First-principles data

Ge on Si's site near the interface of pseudomorphic Si0.5Ge0.5 on Si(001), Si side of interface 1, 0.7 Å in, 1×Ge + 3×Si bonding | HSE (remark: one site in one model; shallow levels aren't counted) | charge state stable throughout the band gap of Si0.5Ge0.5 0.00 e
O vacancy with one H inside, in amorphous SnZnO (cation ratio Sn:Zn = 1:1), mean of the values at the individual sites | r²SCAN (remark: a learned potential made the glass; not checked against measurements; in r2SCAN it would probably ionise first at some sites) | lowest saddle-point energy relative to the metal-bound H state for a single hop to a hydroxyl, q = +1 0.90 eV
a 6-atom Au cluster on α-cristobalite SiO2(101) with 2.4 OSiMe3 and 2.4 OH per nm², lowest form found, unreacted with the surface | r2SCAN+rVV10 (remark: this method missed its lab check; may include a change of the surface itself; an atom lies within the surface; includes the cost of raising sunken adatoms to the surface) | E_b = [n E_adatom/slab − E_cluster/slab − (n − 1) E_slab]/n 1.76 eV | adatom detachment energy (one atom, final state an isolated adatom) 2.94 eV
non-crystalline In–Ga–Zn oxide with [In]:[Ga]:[Zn] = 3:2:1, Ga atom (neighbours O at 1.82, 1.86, 1.88 and 1.93 Å; nearest metal In at 3.10 Å; 3.34 Å from the defect) at an O vacancy holding one H (charge 0; as H on metal; the missing O was bonded to 4 In; nearest metals In at 2.1 Å, In at 2.1 Å, In at 2.1 Å, In at 2.6 Å and In at 2.9 Å) | r²SCAN (remark: not checked against measurements; a learned potential made the glass; it may ionize in a larger cell; this method's Ga and In couplings were 30 to 70% too small in two measured radicals; the isotropic part lacks core polarization; this form is never the stable one in HSE06) | A_iso(⁶⁹Ga) 36.1 MHz | smallest-magnitude principal component of the ⁶⁹Ga HFC tensor 34.1 MHz | ⁶⁹Ga hyperfine coupling A_yy (intermediate-magnitude principal value) 35.5 MHz | largest-magnitude ⁶⁹Ga A-tensor principal component 38.8 MHz
hydroxylated monoclinic HfO2(-111), with 2.3 terminal OH and 2.3 bridging OH per nm², N atom (in C4H13N2OZr; bonded to 2 C and Zr, and to Hf of the surface; one of 2 alike) of the adsorbed product of the step O-Zr(NMe2)3* + H2O → O-Zr(NMe2)2(OH)* + HNMe2 (earlier: Zr(NMe2)4 binds at O-H and loses NMe2 as HNMe2), coverage 0.76 per nm² | r2SCAN ΔSCF on r2SCAN+rVV10 geometries (remark: its lab check passed, but had no case like this; the product may have lower forms) | E_B(N 1s) (adsorbate-free surface E_vac = 0, calibrated to one experimental line) 403.10 eV
Sc/P co-doped tetragonal Hf0.5Zr0.5O2 (P42/nmc) with 9.38% Sc and 9.38% P on the cation sites, zero stress, one Hf13Zr13Sc3P3O64 special quasirandom structure (SQS) | DFT-LDA (remark: not checked against measurements; the tetragonal cell is distorted, and is tetragonal only on average; the cell is held, and may deform if free) | one third of the trace of the optical dielectric tensor 5.08
bare Ge(100) p(2×2) surface with tilted dimers, surface Ge atom (bonded to 3 Ge, and to N of the adsorbate; 0.6 Å below the adsorbate-free surface's top heavy atom) beside the adsorbed product of the step Ta(NMe2)5 → Ta(NMe2)4* + NMe2*, θ = 0.78 nm⁻² | HSE06 ΔSCF on r2SCAN+rVV10 geometries (remark: its lab check passed, but had no case like this; a 3p hole stands in for the 3d one; the product may have lower forms) | E_B(Ge 3d5/2) (adsorbate-free surface E_vac = 0, calibrated to one experimental line) 34.47 eV | XPS chemical shift of Ge 3d5/2 from the substrate component 0.64 eV
the reaction IrCl(CO)3* → Ir(CO)3* + Cl* on Ir(111) precovered with 15.5 Zn per nm², 1.03 nm² cell | r2SCAN+rVV10//rev-vdW-DF2 (remark: the same calculation in rev-vdW-DF2 missed its lab check on clean surfaces' barriers; DFT didn't follow the whole path; it binds differently on the clean surface) | difference in gas-referenced transition-state energy between the covered and clean surfaces (covered − clean) 2.13 eV
the gas-phase insertion VOCl3 + SiCl2 → VO(SiCl3)Cl2 | ωB97X-D3(BJ) | internuclear separation of the reacting V–Cl bond in the first reactant 2.12 Å | MBO of the reacting V–Cl bond in reactant 1 1.12 | V Hirshfeld charge (first reactant) 0.45 e
Si(111), with one OH on each top Si atom, after replacing 5.2 OH per nm² by F, removal of one surface atom as SiF(g), 1.15 nm² cell | HSE06//r2SCAN+rVV10 (remark: not checked against measurements; an upper bound) | removal energy at the easiest site found, with any ligands taken from the surface 6.05 eV
metathesis reaction Ti(CH3)Cl3 + BCl3 → TiCl4 + BCl2CH3 in the gas phase | ωB97M-V//ωB97X-D3(BJ) | Eckart tunneling coefficient of the highest-lying transition state at 100 °C 1 | Eckart tunneling coefficient of the highest-lying transition state at 200 °C 1 | Eckart tunneling coefficient of the highest-lying transition state at 300 °C 1 | Eckart tunneling coefficient of the highest-lying transition state at 400 °C 1
splitting of CH3CHCH2N(CH3)CH3* into CH3CHCH2* and N(CH3)2* on the Ni2Al3(10-11) surface with aluminum as the outermost layer | harmonic transition-state theory on optB88-vdW//rev-vdW-DF2 (remark: the same calculation in rev-vdW-DF2 missed its lab check on barriers) | decadic logarithm of the forward rate coefficient in s⁻¹ at 200 °C 3.8 | decadic logarithm of the forward rate coefficient in s⁻¹ at 300 °C 5.8 | decadic logarithm of the forward rate coefficient in s⁻¹ at 400 °C 7.2 | 300 °C reverse rate constant per site at unit coverages, log10(k/s⁻¹) -4.4
reactant complex (RC) for the ligand-exchange reaction TaH2Cl3 + BH3 → TaH3Cl2 + BH2Cl in the gas phase, spin multiplicity 1 | ωB97X-D3(BJ) | B–Cl separation for the bond created by the reaction 3.37 Å | B-Cl MBO (bond formed on reaction) 0.00
the aqueous equilibrium [Al(C2H4NO2)(H2O)4]²⁺ ⇌ [Al(C2H4NO2)(OH)(H2O)3]⁺ + H⁺, ligand, in any protonation state: glycinate | ωB97M-V/C-PCM//B3LYP-D4 with no outer waters and a literature proton hydration energy (remark: the same calculation in ωB97M-V/SMD missed its lab check) | acidity constant pK_a at 25 °C -6.0
Ta4N3 [I4/mmm], interstitial Ti, vacancy-ordered rock-salt structure | r²SCAN (remark: not checked against measurements; the ideal crystal is unstable in this method) | E_sol(Ti) vs. bulk Ti 6.88 eV
amorphous InZnO_x (In/Zn = 1/1), O atom (of a hydroxyl; neighbours Zn at 1.98 Å (which has 4 O), In at 2.15 Å (5 O), Zn at 2.20 Å (4 O); H at 1.004 Å; 1.0 Å from the defect) at interstitial H (charge +1; as a hydroxyl; nearest metals Zn at 2.5 Å, Zn at 2.5 Å, In at 2.6 Å, Zn at 2.9 Å and Zn at 2.9 Å) | r²SCAN (remark: such values missed their lab check; a learned potential made the glass) | ¹⁷O C_Q -4.15 MHz | asymmetry η_Q of the quadrupole coupling tensor 0.49
Ir_Si defect 0.6 Å beneath the Ni-terminated (100) surface of δ-Ni2Si, axis convention b < a < c | rev-vdW-DF2 (remark: this method missed its lab check on pure metals; the clean slab may be magnetic) | reaction energy ΔE for host + Ir(s) → Ir-substituted host + Si(s) 2.38 eV
dissociation of adsorbed CH into C* and H* on Rh(100) | rev-vdW-DF2 (remark: this method missed its lab check) | activation barrier relative to the adsorbed reactant 0.64 eV
amorphous Ga2O3, Ga atom (bonded to 6 O; 3.91 Å from the defect) at an O vacancy (charge +2; the missing O was bonded to 3 Ga; nearest metals Ga at 1.6 Å, Ga at 2.1 Å, Ga at 2.2 Å, Ga at 3.1 Å and Ga at 3.3 Å) | HSE06 on r2SCAN geometries (remark: such values missed their lab check; a learned potential made the glass; includes a lasting rearrangement of the glass) | ⁷¹Ga NMR quadrupolar coupling parameter C_Q -11.8 MHz
amorphous GaZnO_x (Ga/Zn = 1/1), Ga atom (bonded to 4 O; 3.04 Å from the defect) at interstitial H (charge -1; as a hydroxyl; nearest metals Ga at 2.3 Å, Zn at 2.4 Å, Zn at 2.6 Å, Zn at 2.7 Å and Zn at 2.9 Å) | HSE06 on r2SCAN geometries (remark: such values missed their lab check; a learned potential made the glass; metals trap two of the electrons) | ⁷¹Ga NMR quadrupolar coupling parameter C_Q 20.6 MHz
clean W(110) surface, etch step CH3F(g) → CH3 (on 3 W) + F (on 1 W) (CH3F breaking its C-F bond), 1.13 nm^2 surface supercell | transition-state theory on rev-vdW-DF2//r2SCAN+rVV10 (remark: not checked against measurements; its electronic state is in doubt) | log10 of the pseudo-first-order rate constant in s⁻¹ per free site, from the gas at 1 Torr and 25 °C -2.9 | log10 of the pseudo-first-order rate constant in s⁻¹ per free site, from the gas at 1 Torr and 250 °C -0.1 | log10 of the pseudo-first-order rate constant in s⁻¹ per free site, from the gas at 1 Torr and 600 °C 1.7 | log10 of the first-order rate constant in s⁻¹ for reaction of the adsorbed reactant at 25 °C 2.6 | log10 of the first-order rate constant in s⁻¹ for reaction of the adsorbed reactant at 250 °C 7.3 | log10 of the first-order rate constant in s⁻¹ for reaction of the adsorbed reactant at 600 °C 10.0
CCHCHCHC(ads) → CHCHCHC(ads) + C(ads) on Pt(111) | harmonic transition-state theory on rev-vdW-DF2 (remark: this method missed its lab check on barriers; the barrier may be too low, as DFT didn't follow the whole path) | decadic logarithm of the forward rate coefficient in s⁻¹ at 200 °C -4.7 | decadic logarithm of the forward rate coefficient in s⁻¹ at 300 °C -1.7 | decadic logarithm of the forward rate coefficient in s⁻¹ at 400 °C 0.4 | 300 °C reverse rate constant per site at unit coverages, log10(k/s⁻¹) 4.1
non-crystalline In–Ga–Zn oxide with [In]:[Ga]:[Zn] = 1:2:1, O atom (bonded to 2 In and 1 Ga; 2.96 Å from the defect) at an O vacancy with one H 3.9 Å away (charge -1; as H on metal; the missing O was bonded to 1 In, 2 Ga and 1 Zn; the metals nearest to the vacant site are Ga at 1.8 Å, In at 2.0 Å, In at 2.2 Å, Zn at 2.5 Å and In at 3.2 Å) | r²SCAN (remark: such values missed their lab check; a learned potential made the glass; the structure isn't a minimum in HSE06; metals trap two of the electrons, and in HSE06 such forms are almost never as stable as charge +1) | ¹⁷O C_Q 3.66 MHz | asymmetry η_Q of the quadrupole coupling tensor 0.65
ferroelectric o-phase (Pca21) ZrO2 (001) layer between two grounded Mo (110) contacts, 8 cation planes thick, bcc Mo strained to fit the film, abrupt single-domain model, polarization counted from cubic fluorite, with 1/2 F added for each outermost cation at its top interface, polarized away from the top interface, planes counted from the interface that the polarization points away from | r2SCAN+rVV10 (remark: not checked against measurements) | cation ⟨q_Bader⟩ in cation layer 7 2.67 e | cation ⟨q_Bader⟩ in cation layer 8 2.25 e
Mo2 N1 [I4_1/amd], freestanding 1.19-nm-thick (001)-oriented thin film, thickness of 18 atomic planes | PBEsol on rescaled r2SCAN geometries (remark: not checked against measurements) | per-atom excess energy E_exc vs. bulk (0 K) 0.247 eV atom⁻¹ | excess energy per unit nominal surface area at 0 K 1.99 J/m2
initially bare diamond(100), with symmetric dimers (2×1), after adsorbing 7.9 HF per nm², 1.01 nm^2 surface supercell | r2SCAN+rVV10 (remark: r2SCAN+rVV10's magnetism here may be an artefact) | ⟨q_Bader⟩, added F, CN_C = 1 -0.68 e | average F–C bond length of added F bonded to 1 C 1.383 Å
As1 Ga1, As on the Ga site next to Ga-site B, charge +1, spin 1/2, about Cs symmetry, nucleus: B with 4 As at 2.13 to 2.16 Å, part of the defect, 2.13 Å from the atom with the most spin | r2SCAN on HSE06 geometries | ¹¹B nuclear quadrupole coupling eQV_zz/h -0.13 MHz | Voronoi atomic spin population ρ 0.023 electrons
gaseous Pt(CO)3(SMe2), name: tricarbonyl(dimethyl sulfide)platinum | binary-encounter-Bethe (BEB) theory on Hartree-Fock orbitals with an ωB97M-V threshold (remark: not checked against measurements) | total electron-impact ionization cross section at 50 eV 20.4 Å² | total electron-impact ionization cross section at 70 eV 22.1 Å² | total electron-impact ionization cross section at 100 eV 22.1 Å² | total electron-impact ionization cross section at 200 eV 18.2 Å² | total electron-impact ionization cross section at 500 eV 11.0 Å² | total electron-impact ionization cross section at 1000 eV 6.79 Å²
quartz-type GeO2, Ge-site P next to Ge-site Y, charge +1, spin 1/2, about C1 symmetry, nucleus: Ge with 4 O at 1.74 Å, 3.68 Å from the atom with the most spin | PBEsol on HSE06 geometries (remark: a lower, rearranged state exists; the isotropic part lacks core polarization) | isotropic component of the germanium-73 hyperfine tensor 1.00 MHz | anisotropic ⁷³Ge hyperfine coupling constant b (A∥ = a + 2b) -0.06 MHz
clean MgO(100) surface, top Mg atom (originally bonded to 5 O) carrying 2 Cl and 1 PEt3 (the surface has 2 H on its O atoms), 1.41 nm^2 surface supercell | r2SCAN+rVV10 (remark: a state may be metastable) | Bader charge on Mg 1.73 e | combined Bader charge of the ligands -1.72 e | outward displacement Δz of the magnesium atom 1.29 Å | shortest bond distance from the Mg atom to the surface 2.04 Å | residual coordination number of the Mg atom to the surface 2
antiparallel bilayer of CdI2-type ZnBr2 on SnS2 with its upper layer shifted 7/12 of the cell's long diagonal from AbC CbA stacking, heterostructure strained to a common lattice, labels start at the bottom plane, capital letters mark anions, AbC AcB stacking sits at 1/3 | r2SCAN+rVV10 (remark: not checked against measurements) | relative stacking energy (AbC AcB set to zero) 7.72 meV per unit cell | interlayer gap Δz between the interfacial atomic planes 3.269 Å | ΔV (top vacuum − bottom vacuum) 83.9 mV
gaseous BBr3(py), name: tribromo(pyridine)boron | G0W0@ωB97X-D3(BJ)//ωB97X-D3(BJ) | negative of the energy of occupied level 13 relative to vacuum, counted from the highest, degenerate levels grouped 16.4 eV | negative of the energy of occupied level 14 relative to vacuum, counted from the highest, degenerate levels grouped 17.2 eV | negative of the energy of occupied level 15 relative to vacuum, counted from the highest, degenerate levels grouped 17.6 eV | negative of the energy of occupied level 16 relative to vacuum, counted from the highest, degenerate levels grouped 17.8 eV | negative of the energy of occupied level 17 relative to vacuum, counted from the highest, degenerate levels grouped 19.6 eV